Simulation summary

1. cubic AlMo<sub>3</sub> (space group Pm-3n), beryllium substitutional on aluminum, element-rich limits at μ<sub>i</sub> = μ<sub>i</sub>(pure element) or where a vacancy formation energy reaches zero, other compounds neglected: PBEsol on r2SCAN geometries (remark: not checked against measurements) defect formation energy of dissolved Be, Mo-rich chemical potentials, bulk Be reference -0.12 eV, defect formation energy of dissolved Be, Al-rich chemical potentials, bulk Be reference 0.84 eV
2. film of HfO<sub>2</sub> on SiO<sub>2</sub>-covered Si(110), Si atom (bonded to 4 O at 1.62 to 1.63 Å; 4.4 Å from the defect's centre; 1.1 Å into the amorphous SiO2 from the Si/SiO2 interface at the channel's lower face) at interstitial H (charge -1; 0.6 Å into the amorphous SiO2 from the SiO2/HfO2 interface nearest the channel's lower face) in a stack: HSE06 (remark: one small model of the interface) IAO partial charge on Si in the ground state 1.80 e
3. rhombohedral LaAlO3 (space group R-3c), vanadium (V, which isn't a vacancy) on Al's site, net spin 1 μB at charge +1 and 2 μB at charge 0: DD-r2SCAN configuration-coordinate difference ΔQ between the q = +1 and q = 0 equilibrium geometries 1.86 amu^½ Å, largest shift in atomic position between the relaxed +1 and 0 charge states 0.12 Å
4. amorphous Al2O3 with 7.2 OH per nm², Cl atom (bonded to Mo; accepting 2 H bonds from O; one of 4 alike) of intact adsorbed MoCl5, coverage 0.90 per nm²: r2SCAN+rVV10 (remark: one small patch, and a learned potential made the glass; the surface is metastable, as it has a lower form) chlorine–molybdenum bond length 2.35 Å, d<sub>min</sub>(H···A) for H-bonds accepted from O 2.51 Å, vertical distance above the highest heavy atom of the adsorbate-free surface 1.4 Å
5. otherwise clean Si(001) 2×1, reaction CH3* → CH2* + H* (decomposition of an adsorbed fragment; the group's H moves to a surface Si atom that is bonded to its site, and its C atom bonds to a surface Si atom that is bonded to its site) at neighbouring atoms of two dimers in one row (Si-CH3 and Si-H), cell area 2.36 nm²: transition-state theory on HSE06-D3(BJ)//r2SCAN+rVV10 (remark: r2SCAN+rVV10 missed its lab check on barriers; a state with two lone dangling bonds may have a lower, spin-polarized form) log10 of the barrier-crossing rate constant (k in s⁻¹) at 400 °C -1.8, log10 of the barrier-crossing rate constant (k in s⁻¹) at 600 °C 1.6, log10 of the barrier-crossing rate constant (k in s⁻¹) at 800 °C 3.7, log10 of the barrier-crossing rate constant (k in s⁻¹) at 1000 °C 5.1
6. SiOₓ glass (x = 1.5, simulated as Si<sub>44</sub>O<sub>66</sub>), reaction Si-Si + HCl → Si-Cl + H-Si of one molecule with one Si-Si bond, at one 2.3 Å bond picked for a low transition state, with the attacked Si bonded to 2 O and 2 Si, and the leaving Si to 3 O and 1 Si at angles of 107°, 108° and 116° to the bond, with the molecule beside it, before it reacts: r2SCAN+rVV10 (remark: the glass is a bond-switching model) Bader charge on the attacked Si atom 1.73 e, Bader charge of the leaving silicon 2.34 e, Bader charge q of the Cl from the incoming molecule -0.37 e, Bader charge on the transferred H atom 0.36 e
7. one O<sub>2</sub> molecule on free-standing monolayer 1H-MoS<sub>2</sub> with a hole of one ring (three Mo and three S columns): HSE06-D3(BJ) on r2SCAN+rVV10 geometries (remark: r2SCAN+rVV10 missed its lab check on the few such cases measured; the empty sheet may be in a higher spin state; one such state, which may not be the lowest) relative energy of the dissociated chemisorbed state (free-gas reference) -6.92 eV
8. interstitial La in amorphous SnO<sub>2</sub>, +3 charge state, average over supercells: r²SCAN (remark: a learned potential made the glass) Bader net charge q<sub>B</sub> of La at the top of the migration barrier 2.10 e, total magnetic moment at the transition state of migration 0.0 Bohr magnetons, distance between La and the closest neighboring atom in the activated state of migration 2.20 Å, glass strain energy at the top of the migration barrier 6.50 eV
9. gas-phase dissociative electron attachment e⁻ + Ni(allyl)(hfac) → Ni(allyl)⁻ + hfac, hfac: hexafluoroacetylacetonato: ωB97M-V//ωB97X-D3(BJ) (remark: not checked against measurements) thermodynamic threshold (T = 0 K) 4.27 eV
10. fluorine incorporated in place of oxygen in an amorphous Ga-Zn-O network (Ga-to-Zn ratio of 1 to 1): r²SCAN (remark: a learned potential made the glass; not checked against measurements; some of its traps are shallow in r2SCAN, and may ionise in a larger cell) SD of the (+1/-1) CTL over sites 0.20 eV
11. the reaction Si2H6* → 2 SiH3* on Si-terminated NiSi2(111) precovered with 15.6 Si per nm², 1.15 nm² cell: rev-vdW-DF2 d(Si–Si) at the saddle point for the bond being cleaved 2.65 Å, ν<sub>imag</sub> of the transition state (magnitude, slab frozen) 291 cm-1, Q<sub>ads</sub>^TS (Bader, net) -0.07 e, zero-point vibrational energy correction to the forward reaction barrier -0.04 eV
12. layered hexagonal (held flat) GaN with Be on 12.5% of the cation sites and Sn on 12.5% of the cation sites, stress-free, one quasi-random Ga36Be6Sn6N48 cell: r2SCAN+rVV10 average Bader charge of Ga 1.69 e, average Bader charge of Sn 2.14 e, average Bader charge of Be 1.74 e, average Bader charge of N -1.75 e
13. single adatom of W on Cu(111) with one quarter of its top-layer sites taken by Ge: transition-state theory on RPBE (remark: not checked against measurements; the adatom is metastable, as it's lower once it enters or rearranges the surface; functionals disagree on its spin; the added element's arrangement is assumed; the prefactor is assumed, and may be tenfold off) jump rate per path along the easiest diffusion direction at 25 °C 1.5e+11 s⁻¹
14. wurtzite InN (space group P63mc), Rh on In's site, with the pure elements as reservoirs: rev-vdW-DF2 with HSE06 band edges (remark: an unsure finite-size correction; not checked against measurements) formation energy with the Fermi level at midgap 1.42 eV, thermodynamically stable charge state at E<sub>F</sub> = E<sub>VBM</sub> + E<sub>g</sub>/2 2 e
15. β-trisilicon tetranitride (space group P6<sub>3</sub>/m), magnesium-hafnium pair (Mg<sub>Si</sub>–Hf<sub>Si</sub>), total magnetic moment 0 μB for q = 0 and 1 μB for q = -1: DD-r2SCAN (remark: such values missed their lab check) reorganization energy in charge state -1, from the optimized geometry of charge state 0 3.80 eV
16. reaction Co(s) + Al(CH3)3(g) → CoAl(s) + 3/4 C(s) + 9/4 CH4(g): rev-vdW-DF2 (remark: this method missed its lab check, putting depositions too far uphill) ZPE-uncorrected reaction energy (electronic energies only) -2.48 eV, reaction free energy at 200 °C with each gas at 1 bar -2.77 eV, reaction free energy at 300 °C with each gas at 1 bar -2.83 eV, reaction free energy at 400 °C with each gas at 1 bar -2.89 eV
17. In(OH)<sub>2</sub>(H<sub>2</sub>O)–AsH<sub>2</sub> + H2O (aqueous In–As cleavage, InAs cluster model), 1 extra explicit H2O, pure water with no added etchant, hydrolytic mechanism: DLPNO-CCSD(T)/CBS//B3LYP-D4 plus ωB97M-V/SMD solvation (remark: this method missed its lab check; a structure keeps a stray imaginary mode; includes the metal's uptake of water; the metal may hold too few waters) G<sub>rel</sub> of the product complex (25 °C, reference: infinitely separated reactants) 54.5 kJ mol⁻¹
18. tetragonal ordered AlSb<sub>0.5</sub>As<sub>0.5</sub> (space group P-4m2), fluorine substitutional on antimony, chemically ordered alloy: r2SCAN+rVV10 with HSE06 band edges (remark: a charge may not be stable) maximum stable charge state 2 e, minimum stable charge state 0.00 e
19. o-hafnium(IV) oxide (space group Pca2<sub>1</sub>), lutetium substitutional on hafnium, charge +1, spin 1, about C1 symmetry, nucleus: Hf with 7 O at 2.05 to 2.21 Å, 2.16 Å from the atom with the most spin: r2SCAN on HSE06 geometries (remark: a lower, rearranged state exists; the electron may be partly the host's own; the isotropic part lacks core polarization) isotropic component of the ¹⁷⁷Hf hyperfine tensor -9.90 MHz, ¹⁷⁷Hf anisotropic hyperfine parameter b (A∥ = a + 2b) 0.31 MHz
20. N2H4(ads) → NH2NH(ads) + H(ads) on Ir(111) at a Cl precoverage of 7.8 nm⁻², 1.03 nm² surface supercell: rev-vdW-DF2 (remark: this method missed its lab check on clean surfaces' barriers; the barrier may be too high, as the path starts above the reactants' lowest state; the layer rearranges into a higher form than its reference, and a lower one may exist; the search may have missed a lower arrangement of the layer; any barrier to entering the layer is left out) E<sub>TS</sub> − E(gas-phase reactant) -0.54 eV
21. PSG with a cation fraction P/(P + Si) of 1/9 (model Si<sub>32</sub>P<sub>4</sub>O<sub>74</sub>), reaction Si-O + H2S → Si-SH + H-O of one molecule with one Si-O bond, attack on Si bonded to 4 O, cleaving one typical 1.62 Å bond to O that bridges 2 Si at 141°: PBE0-D3(BJ) on r2SCAN+rVV10 geometries (remark: not checked against measurements; the glass is a bond-switching model) reactant complex energy with respect to the isolated molecule and the empty glass 0.40 eV
22. O vacancy with added H near the interface of amorphous Al<sub>2</sub>O<sub>3</sub> on ZnO(11-20), ZnO side of interface 1, d = 0.5 Å: HSE06 (remark: one site in one model) total spin moment in charge state +1 0.00 Bohr magnetons, nearest-neighbor distance of the H atom, to Zn, charge state +1 1.815 Å, IAO charge of the H atom, charge state +1 -0.59 e
23. a shorted capacitor of wurtzite AlN (0001) between Pt(111) electrodes, 8 cation planes thick, fcc Pt strained to fit the film, abrupt single-domain model, with 1/3 N removed for each outermost cation at its top interface, polarized away from the top interface: r2SCAN+rVV10 (remark: the same calculation in HSE06 missed its lab check; an electrode reconstructed) electron Schottky barrier height with polarization pointing away from the interface 2.90 eV, electron Schottky barrier height with polarization pointing toward the interface 3.41 eV, hole Schottky barrier height with polarization pointing away from the interface 2.04 eV, p-type SBH (polarization into the interface) 1.53 eV
24. bare Ru(0001), O atom (bonded to C and Hf, and to Ru of the surface; one of 3 alike) of intact adsorbed Hf(OtBu)4, coverage 0.63 per nm²: PBEsol ΔSCF on r2SCAN+rVV10 geometries (remark: not checked against measurements) core-level O 1s binding-energy shift (relative to O bonded to C and Hf in gaseous Hf(OtBu)4, after adding the adsorbate-free surface's work function) -0.16 eV